According to PBE0, cubic Hg₄TeS₃ (space group P-43m) has a calculated widest gap near the Fermi level of 0.758 eV and a calculated gap between filled and empty levels of 0.758 eV. At the PBE level, the (11-20) surface of TaW2MoN4 (space group P3m1) (5.7 Å film) shows a surface energy of 2.32 J/m². According to PET-OMat-S (machine-learned potential), rhombohedral InAlSbBi (space group R3m) has a volume of 35.0 Å³ per atom. According to PBE0, a (11-20)-oriented surface of trigonal SnSi₅ (space group P3m1) (H-terminated 4.0 Å slab) has a calculated smallest direct gap of 3.450 eV. At the PBE level, the (100) surface of orthorhombic Cu2GeSe3 (space group Imm2) (8.1 Å film) shows a surface energy of 0.26 J/m². At the PBE level, a sheet of BiSbSe3 shows an ionization potential of 5.64 eV. At the PBEsol level, diamond cubic Si (space group Fd-3m) shows a lattice constant a of 5.434 Å, a density of 2.325 g/cm³, a mean distance to the nearest neighbour of 2.353 Å and a shortest distance between two atoms other than H of 2.353 Å. When Si (Fd-3m) is measured, a = 5.431 Å (diamond cubic, 300 K) and the density is 2.33 g/cm³ (diamond type). At the PBE level, 2H-WSe₂ shows a calculated widest gap near the Fermi level of 0.983 eV and a calculated gap between filled and empty levels of 0.983 eV. When it is measured, the band gap is 1.16 eV (single crystal, indirect, photocurrent spectroscopy).